{"compound": "Mn1 O6 Sc2 Ti1", "space_group": "R3", "system": "Cr-on-Mn substitution, 1 in 4", "method": "HSE06", "total spin moment m_s of the cell [Bohr magnetons]": 19, "largest single-site spin moment (m_max) [Bohr magnetons]": 4.286}
{"compound": "tetragonal scheelite BiVO4", "space_group": "I41/a", "system": "W substituting for V, 1 in 4", "method": "rVV10+U", "total spin moment m_s of the cell [Bohr magnetons]": 1, "largest single-site spin moment (m_max) [Bohr magnetons]": 0.519}
{"compound": "Cu2 S3 Si1", "space_group": "Cmc21", "system": "Ni-on-Cu substitution, 1 in 12", "method": "r²SCAN", "total spin moment m_s of the cell [Bohr magnetons]": 1, "largest single-site spin moment (m_max) [Bohr magnetons]": 0.847}
{"compound": "NaZr2VF11", "space_group": "C2/m", "system": "O substituting for F (site 4 of 5), 1 in 22", "method": "r2SCAN+rVV10", "total spin moment m_s of the cell [Bohr magnetons]": 5, "largest single-site spin moment (m_max) [Bohr magnetons]": 2.076}
{"compound": "Ba1 O2 Rb2", "space_group": "C2/m", "system": "F-on-O substitution, 1 in 14", "method": "vdW-DF-cx", "remark": "doubtful", "total spin moment m_s of the cell [Bohr magnetons]": 0.001, "largest single-site spin moment (m_max) [Bohr magnetons]": 0.000}
{"compound": "Al3 N2 P1", "space_group": "Cm", "system": "neutral N monovacancy (site 1 of 4), 36-atom cell", "method": "r²SCAN", "remark": "doubtful", "total spin moment m_s of the cell [Bohr magnetons]": 0.333, "largest single-site spin moment (m_max) [Bohr magnetons]": 0.020}
{"compound": "Cs3 Po1 Se1", "space_group": "P-6", "system": "As-on-Po substitution (site 2 of 2), 1 in 6", "method": "PBEsol", "total spin moment m_s of the cell [Bohr magnetons]": 1, "largest single-site spin moment (m_max) [Bohr magnetons]": 0.738}
{"compound": "As5 Ga4 In2 P1", "space_group": "Cm", "system": "neutral As monovacancy (site 3 of 5), 36-atom cell", "method": "r2SCAN0", "remark": "doubtful", "total spin moment m_s of the cell [Bohr magnetons]": 0.500, "largest single-site spin moment (m_max) [Bohr magnetons]": 0.084}